Computed values

DFT-r2SCAN predicts that InGa$_{6}$P$_{3}$Sb$_{4}$ [Cm, #8] has a lattice constant a of 7.228 Å, a lattice constant b of 4.173 Å and a lattice constant c of 24.14 Å. DFT-HSE06 predicts that Y$_{2}$TaNbO$_{8}$ [C2, #5] has a formation energy of -3.4 eV/atom. optB88-vdW predicts that the (001) face of MgHf$_{2}$O$_{5}$ [Cmcm, #63] (slab thickness = 5.2 Å) has a calculated smallest direct gap of 3.820 eV. PET-OMat-S (machine-learned potential) predicts that Ni substituting for Cu (site 1 of 2) in Cu3AsS4 [Pmn21] (1 in 12) has a substitution energy of 0.2 eV. r2SCAN+rVV10 predicts that a neutral vacant Cd site (site 2 of 3) in Cd$_{5}$HgTe$_{6}$ [R3, #146] (calculated in a cell of 24 atoms) (remark: doubtful: the moment doesn't fit the electron count, so bands are partly filled on this k-mesh) has a net spin moment of the cell of 1.179 μB and a largest spin moment on one atom of 0.149 μB. optB88-vdW gives La$_{6}$Pd$_{9}$Au$_{3}$Si$_{2}$Sb$_{10}$ [P1, #1] (middle dopant–dopant configuration) a density of states within about 0.4 eV of the Fermi level of 0.379 states/eV per atom. HISS predicts that VSnO4 [Cmmm] has a calculated band gap of 4.0 eV. DFT-r2SCAN gives Ti incorporated on the vanadium sublattice (site 2 of 2) in Ta$_{2}$WV$_{3}$C$_{6}$ [P$\bar{1}$, #2] (site fraction 1/6) a density of states within about 0.4 eV of the Fermi level of 0.396 states/eV per atom. rVV10 gives Au substituting for Hg in HgAlSCl [P3m1] (1 in 9) a lattice constant a of 3.630 Å, a lattice constant c of 9.343 Å, a mean distance from the doped site to its 12 nearest neighbours of 3.627 Å and a change in volume per atom of 1.308 %. PET-MAD-S 1.6 (machine-learned potential) predicts that Zr3Pd3PtAs4 [Cm] has a volume of 20 Å³/atom. DFT-HSE06 predicts that a neutral O vacancy in Ba3MgO [Pm-3m] (40-atom cell, from the pure elements) (remark: doubtful: it includes the strain energy of another functional's geometry) has a formation energy of 6.0 eV. MS0 predicts that Nb$_{3}$W$_{3}$Mo$_{2}$ [R$\bar{3}$m, #166] has a density of states within about 0.4 eV of the Fermi level of 0.534 states/eV per atom. r2SCAN+D4 gives a neutral Te interstitial in La5Zn2Te [I4/mcm] (32-atom cell, from the pure elements) (remark: doubtful) a formation energy of -1.7 eV. DFT-PBEsol predicts that the (001) face of NbV$_{2}$Ga$_{2}$ [C2/m, #12] (slab thickness = 4.8 Å) has a density of states within about 0.2 eV of the Fermi level of 1.005 states/eV per atom, a spin polarisation near the Fermi level of 53.89 % and a largest spin moment on one atom of 1.776 μB. DFT-PBEsol predicts that Sr3Ca15Bi2Te16 [P1] (far pair) (remark: doubtful) has a net spin moment of the cell of 0.195 μB, a largest spin moment on one atom of 0.229 μB and an interaction energy of the pair (negative for attraction) of -0.006 eV. DFT-r2SCAN gives the (110) face of Zr$_{3}$Mn$_{2}$Zn [P4/mmm, #123] (slab thickness = 9.0 Å) a net magnetic moment of 0.4 μB/atom. r2SCAN+SOC predicts that Y$_{5}$ScP$_{2}$As$_{3}$Sb [Cm, #8] has a density of states within about 0.4 eV of the Fermi level of 0.101 states/eV per atom. N12 predicts that Sr2LaIr6Si6 [Fmmm] has a density of states within about 0.4 eV of the Fermi level of 0.330 states/eV per atom. SOGGA predicts that the (11$\bar{2}$0) face of V$_{3}$WAl$_{2}$C$_{2}$ [P3m1, #156] (slab thickness = 7.3 Å) (remark: doubtful: it includes the strain energy of another functional's geometry) has a surface energy of 3.2 J/m2. DFT-r2SCAN gives SrPbCdO2Cl2 [Cm] a lattice constant a of 12.24 Å, a lattice constant b of 3.887 Å and a lattice constant c of 7.506 Å. DFT-PBEsol gives the (001) face of B20 MnSi (slab thickness = 6.7 Å) a surface energy of 2.5 J/m2. DFT-HSE06 gives the (110) face of ZrNiCuAl [F$\bar{4}$3m, #216] (slab thickness = 6.5 Å) a density of states within about 0.2 eV of the Fermi level of 0.437 states/eV per atom. PET-OMat-S (machine-learned potential) gives the (100) face of CdHgS$_{2}$ [P$\bar{4}$m2, #115] (slab thickness = 6.2 Å) a surface energy of 0.3 J/m2. DFT-PBEsol gives Pd$_{2}$SeS$_{3}$ [P2$_{1}$, #4] a bulk modulus of 41 GPa.